the study of a defect (r²SCAN, along one configuration coordinate) gives a substitutional Sb impurity at the Te site (Sb_Te) in ordered ZnTe0.8Se0.2 (No. 82) a full width at half-maximum (FWHM) of the defect-related PL band at 300 K of 0.19 eV. the study of a defect (r²SCAN, along one configuration coordinate) gives a substitutional As impurity at the Se site (As_Se) in ZnGeSe3 (No. 17) a full width at half-maximum (FWHM) of the defect-related PL band at 300 K of 0.27 eV and a defect electron-phonon coupling strength (Huang-Rhys S) of 7.2.